{"formula": "unsupported (110) slab of rutile SnO₂ (space group P42/mnm) containing 6 cation layers", "case": "1 Ge (on Sn) per 43 Å² 2×1 cell, clean faces, dopants in the first cation layer", "xc": "PBEsol on r²SCAN+rVV10 geometries", "remark": "the same calculation in r2SCAN+rVV10 missed its lab check", "Ge segregation energy relative to the film centre, negative when favourable [eV per Ge]": -0.132}
{"formula": "H at an interstitial site in amorphous In-Hf-Zn oxide (In:Hf:Zn = 3:1:2 at. ratio)", "case": "145-atom cell, configuration 3, Fermi energy at the conduction band edge, ½H₂ reference", "xc": "DD-PBE0", "remark": "a learned potential made the glass; not checked against measurements; includes a lasting rearrangement of the glass", "minimum formation energy across sites in the -1 charge state (O–H configuration with two electrons trapped nearby) [eV]": -0.56}
{"formula": "monoclinic HfO₂", "case": "silicon dopant on a hafnium site next to a titanium dopant on a hafnium site, lowest-energy structure taken separately for each charge", "xc": "HSE06", "remark": "the spin is unsure; not checked against measurements", "ε(-1/-2) − Ev [eV]": 4.89, "pressure coefficient of the (-1/-2) charge transition level with respect to the valence band edge [meV/GPa]": 20, "pressure coefficient of EC − ε(-1/-2) [meV/GPa]": -20}
{"formula": "single manganese adatom at an A-type step, with its square microfacet, on Os(0001)", "xc": "transition-state theory on PBEsol with r²SCAN+rVV10's prefactor", "remark": "the same calculation in r2SCAN+rVV10 missed its lab check on barriers", "rate constant k(25 °C) per path for descent of the step by hopping [s⁻¹]": 360000, "rate constant k(100 °C) per path for descent of the step by hopping [s⁻¹]": 8.5e+06, "rate constant k(250 °C) per path for descent of the step by hopping [s⁻¹]": 3.2e+08, "rate constant k(400 °C) per path for descent of the step by hopping [s⁻¹]": 2.4e+09}
{"formula": "amorphous indium gallium oxide with an atomic In:Ga ratio of 1:2", "case": "O atom (bonded to 2 In and 1 Ga; 3.47 Å from the defect) at an O vacancy (charge 0; the missing O was bonded to 2 Ga; nearest metals Ga at 1.6 Å, Ga at 1.7 Å, Ga at 2.6 Å, In at 3.3 Å and In at 3.5 Å)", "xc": "LAK on r²SCAN geometries", "remark": "such values missed their lab check; a learned potential made the glass", "electric quadrupole coupling constant C_Q of the O-17 nucleus [MHz]": 5.43}
{"formula": "Al₈SbAs₇", "sg": "No. 216", "case": "barium dopant on an aluminum site, ordered alloy, 16e site, 4 As neighbours at a mean 2.48 Å", "xc": "HSE06", "remark": "not checked against measurements", "ε(0/-1) − Ev [eV]": 0.69, "Ec − ε(0/-1) [eV]": 0.97}
{"formula": "loss of one O atom from adsorbed MoO₂Cl₂ to the Mo(110) surface, leaving MoOCl₂* and O*, at a CO precoverage of 7.1 per nm²", "case": "A = 1.12 nm²", "xc": "harmonic transition-state theory on RPBE//rev-vdW-DF2", "remark": "it may split as it lands; may be too fast, as any rise to the separated fragments isn't counted", "decadic logarithm of the forward rate coefficient in s⁻¹ at 200 °C": 13.0, "decadic logarithm of the forward rate coefficient in s⁻¹ at 300 °C": 13.1, "decadic logarithm of the forward rate coefficient in s⁻¹ at 400 °C": 13.1}
{"formula": "RuO₂", "sg": "No. 136", "case": "bound F–vacancy pair, with the vacancy on the O site,, F with 3 Ru and 1 O neighbors", "xc": "RPBE on rescaled r²SCAN geometries", "remark": "not checked against measurements; run without spin, though r2SCAN would give the crystal moments", "Eb of interstitial F to the vacancy (no ZPE, Eb > 0 for attraction) [eV]": 6.02, "trapping energy of interstitial fluorine at the vacancy (positive if trapping is favourable, including r2SCAN zero-point energy) [eV]": 6.03}
{"formula": "isolated slab with 6 metal-atom layers built from bulk P21/c Hf₀.₅Zr₀.₅O₂ in the (001) orientation", "case": "alternate Hf and Zr planes, 2×1 cell, no passivation, 2 Sm for Hf and 1 V_O per 53 Å² of cell area, dopants in the innermost layers", "xc": "r²SCAN+rVV10", "remark": "not checked against measurements; the k-mesh can miss a band edge; 4f levels left out", "IE at the face with the higher vacuum level in the undoped film [eV]": 7.25, "ionization energy of the face with the lower pre-doping vacuum level [eV]": 7.36, "χ, face with the higher vacuum level pre-doping [eV]": 3.96, "electron affinity at the face with the lower vacuum level before doping [eV]": 4.07, "calculated band gap (counting any surface states) [eV]": 3.3}
{"formula": "interstitial O atom close to the interface between SiO₂ and 4H-SiC(11-20)", "case": "1.7 Å into the 4H-SiC from interface 2, bonded to 3 Si at charge +2, bonded to 1 C + 1 Si at charge -2", "xc": "TASK", "remark": "one site in one model; includes a wider rearrangement of the stack; the defect moves or rebonds away from this site; not converged with the cell's size; the same calculation in HSE06 missed its lab check", "+2/0 trap level above the valence band edge of 4H-SiC [eV]": 0.80}
{"formula": "HfZrO₄", "sg": "No. 7", "case": "carbon dopant on an oxygen site next to a tantalum dopant on a hafnium site, polar orthorhombic phase, Hf and Zr in alternate (001) planes, charge 0, spin 1/2, on the O site with 2 Hf and 1 Zr at a mean 2.11 Å, about C1 symmetry, nucleus: Zr with 6 O at 2.04 to 2.30 Å and 1 C at 2.26 Å, 2.26 Å from the atom with the most spin", "xc": "r²SCAN on HSE06 geometries", "remark": "this charge is never the stable one", "N↑ − N↓ in the atom's Voronoi cell [electrons]": 0.005}
{"formula": "sapphire (Al₂O₃)", "case": "molybdenum at an interstitial site, charge +2, spin 1, about S6 symmetry, nucleus: Mo with 6 O at 2.07 Å and 2 Al at 2.30 Å, part of the defect and with the most spin", "xc": "DD-PBE0 on HSE06 geometries", "remark": "not checked against measurements", "eQV_zz/h for ⁹⁵Mo [MHz]": 0.49}